{"compound": "InB₂Al₂P₅", "space_group": "C222₁", "method": "SevenNet-0 (machine-learned potential)", "remark": "without LO-TO splitting", "highest Γ-point phonon frequency [cm⁻¹]": 628}
{"compound": "Rb₂TlScCl₆", "space_group": "P4/mmm", "method": "PET-OMAD-S (machine-learned potential)", "remark": "without LO-TO splitting", "highest Γ-point phonon frequency [cm⁻¹]": 370}
{"compound": "Mg₄RuAu₃", "space_group": "P4/mmm", "method": "PET-OMat-S (machine-learned potential)", "remark": "without LO-TO splitting", "highest Γ-point phonon frequency [cm⁻¹]": 283}
{"compound": "NiAu₃InBi", "space_group": "P3m1", "method": "PET-OMat-S (machine-learned potential)", "remark": "without LO-TO splitting", "highest Γ-point phonon frequency [cm⁻¹]": 170}
{"compound": "In₄Ga₂P₃As₃", "space_group": "P4̄m2", "method": "PET-MAD-S 1.6 (machine-learned potential)", "remark": "without LO-TO splitting", "highest Γ-point phonon frequency [cm⁻¹]": 337}
{"compound": "Nb₆Pt₇", "space_group": "R3̄m", "method": "PET-OMat-S (machine-learned potential)", "remark": "without LO-TO splitting", "highest Γ-point phonon frequency [cm⁻¹]": 258}
{"compound": "Mg₄La₄CdAg₃In₄", "space_group": "P4̄3m", "method": "PBEsol", "remark": "without LO-TO splitting", "highest Γ-point phonon frequency [cm⁻¹]": 194}
{"compound": "Ca₅Pb₄Al", "space_group": "P4/mmm", "method": "PBEsol", "remark": "without LO-TO splitting", "highest Γ-point phonon frequency [cm⁻¹]": 226}
{"compound": "Li2HfF6", "space_group": "P-31m", "system": "at 9 GPa", "method": "PBEsol", "remark": "without LO-TO splitting", "highest Γ-point phonon frequency [cm⁻¹]": 625}
{"compound": "Ga4Al3P4As3", "space_group": "Imm2", "method": "PBEsol", "remark": "without LO-TO splitting", "highest Γ-point phonon frequency [cm⁻¹]": 447}
{"compound": "NiAl₃", "space_group": "Pmmm", "system": "(001)-plane biaxial strain: -1.6%", "method": "r²SCAN", "remark": "without LO-TO splitting", "highest Γ-point phonon frequency [cm⁻¹]": 383}
{"compound": "Ru₂NiGeSi₂", "space_group": "P4/mmm", "method": "PBEsol", "remark": "without LO-TO splitting", "highest Γ-point phonon frequency [cm⁻¹]": 413}
{"compound": "C₂₆H₁₀F₄S₄", "space_group": "P2₁/c", "system": "under 0.5 GPa", "method": "r2SCAN+D3(BJ)", "remark": "without LO-TO splitting", "highest Γ-point phonon frequency [cm⁻¹]": 3246}
{"compound": "Ca₈Co", "space_group": "Fm3̄m", "method": "PBEsol", "remark": "without LO-TO splitting", "highest Γ-point phonon frequency [cm⁻¹]": 199}
{"compound": "MoIr₇", "space_group": "P6̄m2", "method": "PBEsol", "remark": "without LO-TO splitting", "highest Γ-point phonon frequency [cm⁻¹]": 214}
{"compound": "V2Se3", "space_group": "P-31c", "method": "PET-OMat-S (machine-learned potential)", "remark": "without LO-TO splitting", "highest Γ-point phonon frequency [cm⁻¹]": 278}
{"compound": "CsRbMnCl₄Br₂", "space_group": "I4̄m2", "method": "PET-OMat-S (machine-learned potential)", "remark": "without LO-TO splitting", "highest Γ-point phonon frequency [cm⁻¹]": 324}
{"compound": "AuBe5-type UNi₅", "system": "(001)-plane biaxial strain: +2%", "method": "GAM", "remark": "without LO-TO splitting", "highest Γ-point phonon frequency [cm⁻¹]": 367}
{"compound": "HgCdSSe", "space_group": "P3m1", "method": "Stillinger-Weber (force field)", "remark": "without LO-TO splitting", "highest Γ-point phonon frequency [cm⁻¹]": 345}
{"compound": "Ca₂CuGe₂", "space_group": "C2/m", "method": "PET-OMat-S (machine-learned potential)", "remark": "without LO-TO splitting", "highest Γ-point phonon frequency [cm⁻¹]": 226}
{"compound": "Sr₄GeSeCl₂", "space_group": "P2/m", "method": "PET-OMAD-S (machine-learned potential)", "remark": "without LO-TO splitting", "highest Γ-point phonon frequency [cm⁻¹]": 178}
{"compound": "MgSiSe₃", "space_group": "C2/c", "method": "SevenNet-l3i5 (machine-learned potential)", "remark": "without LO-TO splitting", "highest Γ-point phonon frequency [cm⁻¹]": 423}
{"compound": "LiPbTeF", "space_group": "P4/nmm", "method": "PBEsol", "remark": "without LO-TO splitting", "highest Γ-point phonon frequency [cm⁻¹]": 374}
{"compound": "CsPCl6", "space_group": "F-43m", "method": "PBEsol", "remark": "without LO-TO splitting", "highest Γ-point phonon frequency [cm⁻¹]": 437}